Computed values

According to DFT-r2SCAN, orthorhombic YCuZrS4 (yttrium copper zirconium sulfide) (Imma) has a mean discharge potential against lithium with a lower cut-off of 0.05 V of 0.97 V, a Li storage capacity down to 0.05 V of 504 mAh/g and a volumetric change when discharged against lithium to a 0.05 V cut-off of 53 %.
At the DFT-r2SCAN level, orthorhombic MnSc2S4 (manganese scandium sulfide) (Imma) shows a mean discharge potential against lithium with a lower cut-off of 0.05 V of 0.63 V, a Li storage capacity down to 0.05 V of 785 mAh/g and a volumetric change when discharged against lithium to a 0.05 V cut-off of 63 %.
At the r²SCAN+rVV10 level, hexagonal Sc4Zr5S9 (scandium zirconium sulfide) (P-6m2) shows a mean discharge potential against lithium with a lower cut-off of 0.05 V of 0.25 V, a Li storage capacity down to 0.05 V of 522 mAh/g and a volumetric change when discharged against lithium to a 0.05 V cut-off of 96 %.
According to DFT-r2SCAN, Ta2NbO8 (P2) has a mean discharge potential against lithium with a lower cut-off of 0.05 V of 0.99 V, a Li storage capacity down to 0.05 V of 736 mAh/g and a volumetric change when discharged against lithium to a 0.05 V cut-off of 68 %.
At the DFT-r2SCAN level, Cu3Ti2TaO8 (C2) shows a mean discharge potential against lithium with a lower cut-off of 0.05 V of 0.95 V, a Li storage capacity down to 0.05 V of 720 mAh/g and a volumetric change when discharged against lithium to a 0.05 V cut-off of 56 %.
According to DFT-r2SCAN, MnHf2S4 (Fd-3m) has a mean discharge potential against lithium with a lower cut-off of 0.05 V of 0.92 V, a Li storage capacity down to 0.05 V of 397 mAh/g and a volumetric change when discharged against lithium to a 0.05 V cut-off of 67 %.